Simulation summary

Compound & Space group & Case & Theory & Remark & E_f [eV] \\
\hline
ordered Ge0.5Si2.5N4 & Pm & neutral nitrogen-site vacancy (site 7 of 8), 28-atom simulation cell, with respect to the elemental phases & DFT-PBE & doubtful & 3.14 \\
rock salt NaF & - & neutral hydrogen in an interstitial position, F-rich case, periodic cell with 32 atoms & DFT-r2SCAN & doubtful: it includes the strain energy of another functional's geometry & 3.06 \\
magnesium cadmium zinc oxide (Mg2CdZnO4) & Cm & neutral antisite cadmium on the zinc sublattice (site 2 of 2), 32-atom simulation cell, with respect to the elemental phases & PW91 & doubtful: it includes the strain energy of another functional's geometry & 1.13 \\
tetragonal SnO & - & neutral tin-site vacancy, O-rich case, periodic cell with 32 atoms & PBE+D3(BJ) & - & -0.58 \\
Ge7 Si5 Sn2 & Imm2 & neutral tin-site vacancy, 28-atom simulation cell, with respect to the elemental phases & DFT-PBEsol & - & 2.09 \\
Hf2SSe3 & P3m1 & neutral Hf interstitial, 24-atom cell, from the pure elements & PBE+D3(BJ) & - & -1.27 \\
Ge1 O8 Si1 Sn2 & Pmmm & neutral oxygen-site vacancy (next to 1 Si), 24-atom simulation cell, with respect to the elemental phases & PBEsol+D3(BJ) & doubtful: it includes the strain energy of another functional's geometry & 3.57 \\
Sn2Si4C5Ge & Cm & neutral C interstitial, 36-atom cell, from the pure elements & DFT-r2SCAN & - & 3.72 \\
ordered Mo0.5W0.5S2 & P-6m2 & neutral antisite tungsten on the molybdenum sublattice, 24-atom simulation cell, with respect to the elemental phases & SevenNet-l3i5 (machine-learned potential) & doubtful: it includes the strain energy of another functional's geometry & 0.11 \\
gallium aluminum arsenide (Ga2AlAs3) & P2_1 & neutral gallium-site vacancy (site 1 of 2), 24-atom simulation cell, with respect to the elemental phases & DFT-PBEsol & doubtful & 3.24 \\
magnesium titanium oxide (MgTiO3) & C2/m & neutral oxygen-site vacancy (5-fold site), 30-atom simulation cell, with respect to the elemental phases & SevenNet-l3i5 (machine-learned potential) & - & 6.01 \\
titanium mercury carbide (Ti2HgC2) & P4mm & neutral antisite carbon on the mercury sublattice, 40-atom simulation cell, with respect to the elemental phases & PET-OMat-S (machine-learned potential) & - & 2.52 \\
copper gallium oxide (CuGaO2) & Pna2_1 & neutral oxygen-site vacancy (site 2 of 2), 32-atom simulation cell, with respect to the elemental phases & MACE-MPA-0 (machine-learned potential) & - & 3.24 \\
tin carbide (SnC) & R3m & neutral copper in an interstitial position, C-rich case, periodic cell with 32 atoms & PET-OMat-S (machine-learned potential) & - & 2.27 \\
Cs3Rb3Cl3IBr2 & Cmm2 & neutral Rb interstitial, 36-atom cell, from the pure elements & DFT-PBEsol & - & 2.98 \\
Ge1 Pd5 Pt1 Si2 & P1 & neutral silicon-site vacancy (next to 8 Pd and 1 Pt), 27-atom simulation cell, with respect to the elemental phases & PET-MAD-S 1.6 (machine-learned potential) & - & 2.39 \\
ordered Hf0.5Zr0.5O2 & P-4m2 & neutral oxygen-site vacancy (next to 2 Zr), 24-atom simulation cell, with respect to the elemental phases & AM05 & doubtful: it includes the strain energy of another functional's geometry & 6.15 \\
B1 InP & - & neutral antisite indium on the phosphorus sublattice, In-rich case, periodic cell with 32 atoms & DFT (LDA) & doubtful & 0.10 \\
ordered Hf0.5Ti0.5O2 & P-42_1m & neutral hafnium-site vacancy, 24-atom simulation cell, with respect to the elemental phases & DFT-r2SCAN & doubtful: it includes the strain energy of another functional's geometry & 17.47 \\
C6 Si5 Sn1 & P3m1 & neutral antisite carbon on the silicon sublattice (site 4 of 5), 48-atom simulation cell, with respect to the elemental phases & DFT (LDA) & doubtful: it includes the strain energy of another functional's geometry & 4.59 \\
Cu-Al compound CuAl7 & C2/m & neutral copper-site vacancy, Al-rich case, periodic cell with 32 atoms & optB88-vdW & doubtful: it includes the strain energy of another functional's geometry & 0.39 \\
cobalt nickel silicide (CoNi2Si6) & C2/m & neutral antisite silicon on the cobalt sublattice, 36-atom simulation cell, with respect to the elemental phases & r2SCAN+rVV10 & doubtful: it includes the strain energy of another functional's geometry & 4.27 \\
Cs-Rb compound Cs2Rb & Fmmm & neutral rubidium-site vacancy, Rb-rich case, periodic cell with 27 atoms & DFT-PBEsol & - & 0.30 \\
GaAlN2 & P3m1 & neutral Ga vacancy (site 1 of 2), 32-atom cell, from the pure elements & SevenNet-0 (machine-learned potential) & - & 7.01 \\